First-principles data

Within r2SCAN meta-GGA, a Zn atom (bonded to 4 O at 1.92 to 2.03 Å) in amorphous InGaZnO4 (defect-free quenched configuration #5) (remark: such values missed their lab check; a learned potential made the glass) is found to have a ⁶⁷Zn C_Q of 14.7 MHz and a η_Q of 0.83. Within HSE06 on r2SCAN geometries, a Zn atom (bonded to 4 O; 3.70 Å from the defect) at an O vacancy holding one H (charge -1; as H on metal; the missing O was bonded to 1 In and 3 Zn; nearest metals Zn at 1.5 Å, Zn at 1.8 Å, In at 2.0 Å, Zn at 2.5 Å and Zn at 3.1 Å) in indium zinc oxide (amorphous, 1 In per 3 Zn) (remark: such values missed their lab check; a learned potential made the glass; it may ionize in a larger cell; metals trap two of the electrons, and in HSE06 such forms are almost never as stable as charge +1) is found to have a ⁶⁷Zn C_Q of 22.2 MHz.